Simulation summary

When C3 Ge1 Si4 (space group Pmm2) (3 GPa) is calculated with LAK, the cell volume per atom is 12 Å³ per atom.
We ran HISS on La2W4SiGe3C2 (space group I4mm) and found that its cell volume per atom is 17 Å³ per atom.
We ran GGA-PBEsol on LaIr3Rh2 intermetallic (space group P6/mmm) and found that its E_f is -0.3 eV/atom.
We ran r²SCAN on Si3CGe2 (space group I-4m2) (-1.2% uniaxial strain along [110]) and found that its average lateral strain is 0.315 %.
We ran r²SCAN on As2 B2 In2 P1 Sb1 (space group Pm) (remark: doubtful: the k-mesh, or the interpolation on it, may be too coarse) and found that its mean NN distance is 2.232 Å, its lattice parameter a is 6.049 Å, its lattice parameter b is 3.934 Å, its c is 6.998 Å and its ⟨d_NN⟩ (B site, 4-fold coordination) is 2.178 Å.
When Mg3BN3 (space group P4/mmm) (+2.4% uniaxial strain along [110], other dimensions held) is calculated with HSE, the calculated smallest direct gap is 1.346 eV.
When Ag1 As3 Ge1 Si1 (space group P1) is calculated with SG4, the D(E) averaged from about 0.4 eV below to about 0.4 eV above E_F is 0.188 states/eV per atom.
We ran rev-vdW-DF2 on PbCd2SeS2 (space group Cm) (remark: doubtful: the cell and its end members may not have kept one structure) and found that its PbCd2S3–PbCd2Se3 mixing energy (Imm2 endmembers as reference) is -1.800 meV atom⁻¹.
When Sc3VRu4 intermetallic (space group P4/mmm) is calculated with r²SCAN, the calculated band gap E_g is 0.0 eV.
We ran HSE on Ca2MgS3 (space group P-3m1) and found that its calculated band gap E_g is 3.6 eV.
We ran HISS on Al1 As1 N2 Ti4 (space group P-6m2) and found that its D(E) averaged from about 0.2 eV below to about 0.2 eV above E_F is 0.320 states/eV per atom.
When Ge1 Si1 (space group P-4m2) (+3% strain applied along the [100] axis) is calculated with HSE12s, the calculated smallest direct gap is 0.741 eV.